Calculations on the second transition state in the aqueous cleavage of the Si-O bond of Si(OH)3-OH by acid hydrolysis with H3O⁺ (1 further explicit water, etchant at 1 mol/L, associative path; at this point: Si-O breaks and H transfer) with ωB97M-V/SMD//B3LYP-D4 yield a Si-O Wiberg bond order (bond to the leaving group) of 0.19, an intrinsic atomic orbital charge on the central Si of 1.94 e and an intrinsic atomic orbital charge on the leaving O of -0.72 e.

With r²SCAN on r²SCAN+rVV10 geometries, we obtain for the adsorbed product of the step N2H4 → NHNH2* + H* (N2H4 dissociates at a bond to H) on bare InP(110) (coverage 0.68 per nm²) (remark: the product may have lower forms) a shift of the vacuum level by the adsorbate (relative to the adsorbate-free surface) of -0.31 eV.